Computed values

With RPBE, we obtain for fluorine displaced off-center from the tungsten lattice site in tetragonal WSi2 [I4/mmm, tetragonal] (remark: not checked against measurements) a relative formation energy of F (most stable site = 0) under extreme W-rich conditions, at which a native defect forms at no energy cost of 4.45 eV, a relative formation energy of F (most stable site = 0) under extreme Si-rich conditions, at which a native defect forms at no energy cost of 0.00 eV and a formation energy above that of the most favorable F site, for chemical potentials at the middle of their allowed range of 0.81 eV.